DFT results

Compound  Symmetry  System  Theory  Remark  Relative change in the (0001) interplanar spacing [%]
RuCo<sub>3</sub>GeSi<sub>3</sub>  R3  under biaxial strain of +1.5% in the (0001) plane  PBEsol  doubtful  -1.241
BaSr<sub>2</sub>Cl<sub>6</sub>  P-6  under biaxial strain of -4.5% in the (0001) plane  r2SCAN  -  4.600